vdW-DF2 predicts that SbH3 adsorbed on bare Cu(111) (coverage 1.14 per nm², intact) (remark: at best metastable, as a reacted form is lower in r2SCAN+rVV10) has a shortest bond from adsorbate Sb to surface Cu of 2.79 Å.